Simulation summary

The (010) facet of NiZr2S4 (space group Cm, #8) (film 7.3 angstroms in thickness) was studied in HSE06 hybrid DFT, where its surface energy σ equals 0.8 J/m².
The (111) facet of Pd6BBi2 (space group Fm-3m, #225) (film 14.5 angstroms in thickness) was studied in vdW-DF2 (remark: doubtful: it includes the strain energy of another functional's geometry), where its surface energy σ equals 0.4 J/m².